Computed values

fcc Al Σ3(111)[1-10] symmetrical tilt grain boundary with Ti solute (one impurity atom per 0.83 nm²) was studied in DFT (r2SCAN) (remark: this method missed its lab check; may depend on the cell's size), where its segregation energy from a substitutional site in bulk Al (negative if bound) (most stable site) equals 0.00 eV. Cu at the coincidence interface of Al(111) with Ti-terminated TiN(111) (one solute atom per 0.90 nm², matched at 13:12 surface cells, rotated by 16.1°, TiN strained by -1.7% and -1.7%) was studied in DFT (r2SCAN) (remark: not checked against measurements; an idealized interface, with no sites tried inside the TiN), where its segregation energy from a substitutional site in bulk Al (negative if bound) (most stable site) equals -0.18 eV.